Computed values

Within r2SCAN, N diffusion along the Σ11 (332)[1-10] symmetric tilt grain boundary in bcc Mo (remark: this method missed its lab check) is found to have an energy of N in the substitutional position above its ground-state configuration there of 2.30 eV and an energy penalty for interstitial occupancy by N relative to its most stable state there of 0.00 eV.

N diffusion along the Σ17 (410)[001] symmetric tilt grain boundary in fcc Cu was studied in r2SCAN (remark: this method missed its lab check), where its energy of N in the substitutional position above its ground-state configuration there equals 0.82 eV and its energy penalty for interstitial occupancy by N relative to its most stable state there equals 0.00 eV.